First-principles data

Compound; Space group; System; Theory; Remark; Result
SrIn2SnO6; R-3; -; HSE06; doubtful; m_h* (harmonic average over directions) 1.752 m0
K3SbO4; P-43n; -4.5% (001) biaxial strain, out-of-plane dimension fixed; r2SCAN; doubtful; m_h* (harmonic average over directions) 4.556 m0
quadruple perovskite Cs4CdBi2Cl12; -; -; MS0; -; m_h* (harmonic average over directions) 1.299 m0
H8N2ClF; F-43m; under 2.5 GPa pressure; WC; -; m_h* (harmonic average over directions) 1.519 m0
Al6N5As; R3; +1% biaxial strain in the (0001) plane, other dimensions held; rSCAN; -; m_h* (harmonic average over directions) 0.829 m0
YSc2InN4; Cm; -; optB88-vdW; -; m_h* (harmonic average over directions) 0.614 m0
LiIO3; P63; uniaxial strain ε = +2% along [0001]; LDA; -; "m_h* (harmonic average over directions) 6.098 m0; strain energy 0.940 meV atom⁻¹; tension-positive uniaxial stress 1.247 GPa"
Cu4AlGa3Te8; P1; -; PBEsol; doubtful: the gap is so narrow that the bands may be inverted; m_h* (harmonic average over directions) 0.167 m0
CsLuCl2Br2; R3m; under 1.5 GPa pressure; r2SCAN; -; m_h* (harmonic average over directions) 1.707 m0
NaSrHgBi; F-43m; -; mTASK; -; m_h* (harmonic average over directions) 0.262 m0
C8H7BrO2; P-1; at 6 GPa; GAM; doubtful; m_h* (harmonic average over directions) 2.104 m0
In2Ga3P5; Imm2; (100)-plane biaxial strain: +1.6%; PBEsol; -; "m_h* (harmonic average over directions) 0.177 m0; strain energy 5.614 meV atom⁻¹; average in-plane normal stress (+ tensile, − compressive) 2.503 GPa"
columbite-type SnO2; -; (100)-plane biaxial strain: -1.5%; optB88-vdW; doubtful; m_h* (harmonic average over directions) 1.420 m0
α-BeO; -; uniaxial strain ε = -2.4% along [1-100]; MS1; -; "m_h* (harmonic average over directions) 1.105 m0; strain energy 5.519 meV atom⁻¹; tension-positive uniaxial stress -10.30 GPa"
YScGa2N4; I-4m2; -; LDA; -; m_h* (harmonic average over directions) 0.524 m0
CBrN; Imm2; -; TASK; -; m_h* (harmonic average over directions) 1.563 m0